Calculations on the (010) surface of MnP-type PdSi (space group Pnma) (13.8 Å film) with r2SCAN meta-GGA yield a DOS near E<sub>F</sub> (about ±0.2 eV) of 0.329 states/eV per atom. With DFT-LDA, we obtain for orthorhombic PbSnS<sub>2</sub> (space group Pmm2) an atomic volume of 24.2 Å^3/atom. Calculations on orthorhombic calcium fluoride (space group Pnma) with DFT (PBE) yield a theoretical energy band gap of 7.87 eV. Measurements on CaF2 (Fm-3m) find a band gap of 12.0 eV (298 K). Calculations on the (110) face of cubic magnesium silicide (space group Fm-3m) (6.7 Å slab) with HSE06 hybrid DFT yield a conduction band minimum below the vacuum level of 3.97 eV. With DFT (PBE), we obtain for a neutral Mo-on-Ta antisite in TaMo3N4 (space group P-3m1) (32-atom cell) a DOS near E<sub>F</sub> (about ±0.4 eV) of 0.405 states/eV per atom. With DFT (PBEsol), we obtain for a 2D slab of In<sub>2</sub>AlSe<sub>3</sub> a conduction band minimum below the vacuum level of 4.03 eV. With PBE+D4, we obtain for delta-gallium(II) selenide (remark: doubtful: it includes the strain energy of another functional's geometry) an E<sub>form</sub> of -0.56 eV atom⁻¹. As measured, GaSe (phase not stated) has a formation enthalpy of -0.759 eV/atom (298 K, combustion calorimetry). Calculations on the (010) face of orthorhombic TiNbO<sub>4</sub> (space group Cmmm) (13.6 Å slab) with r2SCAN meta-GGA (remark: doubtful: it includes the strain energy of another functional's geometry) yield a surface energy of 0.65 J/m². With r²SCAN+rVV10, we obtain for a 2D slab of tetragonal germanium(II) oxide (space group P4/nmm) (N = 2 layers) a conduction band minimum below the vacuum level of 3.43 eV. With DFT (PBEsol), we obtain for the (10-10) face of hexagonal NbCrGe (space group P-62m) (17.4 Å slab) (remark: doubtful) a vacuum work function of 4.39 eV. With PET-OMat-S (machine-learned potential), we obtain for a substitutional Fe impurity at the Ga site (FeGa) in trigonal In<sub>2</sub>GaP<sub>2</sub>Sb (space group P3m1) (1 in every 4 substituted) a substitution energy E<sub>sub</sub> of 1.21 eV. With PET-MAD-S 1.6+D3(BJ) (machine-learned potential), we obtain for SnPtS4 (space group P2/m) an incompressibility of 46 GPa. With DFT (PBEsol), we obtain for the (010) face of monoclinic CoNiGeSi (space group P2<sub>1</sub>/m) (4.9 Å slab) a vacuum work function of 4.75 eV. With DFT-LDA, we obtain for the (110) face of rock salt hafnium monocarbide (6.5 Å slab) a vacuum work function of 3.62 eV. In experiments on HfC (Fm-3m), the work function is 3.3 eV (approximate value). Calculations on tetragonal CuZnCdScS<sub>4</sub> (space group I-4) with PET-OMat-S+D3(BJ) (machine-learned potential) yield an atomic volume of 21.2 Å^3/atom. Calculations on a substitutional Bi impurity at the Sn site (BiSn) in hexagonal Au<sub>2</sub>AgSn (space group P-6m2) (1 in every 8 substituted) with DFT-LDA (remark: doubtful) yield a unit-cell edge length a of 4.169 Å and a lattice parameter c of 5.500 Å.